Calculated properties

Compound & Space group & System & Theory & Result \\
\hline
zirconium(IV) sulfide & P-6m2 & - & r2SCAN+D3(BJ) & mean atomic volume 23.2 Å³/atom \\
CaNi$_{2}$O$_{3}$ & Immm & - & PBEsol & net magnetization 0.60 Bohr magnetons per atom \\
BaRa$_{2}$Sc$_{3}$Si$_{3}$H$_{3}$ & R3 & - & rMS-RPBEl & heat of formation -0.39 eV per atom \\
LaZn$_{4}$Ga$_{2}$ & Cmmm & at 5 GPa & r²SCAN & compression modulus 104 GPa \\
bcc argon & Im-3m & - & PBEsol+D3(BJ) & mean atomic volume 38.3 Å³/atom \\
Hf$_{3}$Ti$_{3}$CoSeS & P-6 & - & PBEsol & lowest optical-branch frequency at the BZ center (negative for an imaginary mode) 100.5 cm^-1 \\
C$_{6}$H$_{2}$B$_{2}$Cl$_{2}$Se$_{4}$ & P-1 & -3% biaxial strain in the (001) plane & r2SCAN+D3(BJ) & m$_{e}$* 1.13 m_0 \\
yttrium monoselenide & Fm-3m & on the lattice of YS & PBEsol & mean density of states in a window of roughly ±0.2 eV centred on E$_{F}$ 0.415 states/eV per atom; average Fermi velocity 9.747 10⁵ m/s; VRH shear modulus G 51.30 GPa; Young's modulus E in the Hill approximation 137.8 GPa; elastic stiffness coefficient c$_{11}$ 376.0 GPa; elastic stiffness coefficient c$_{12}$ 31.44 GPa \\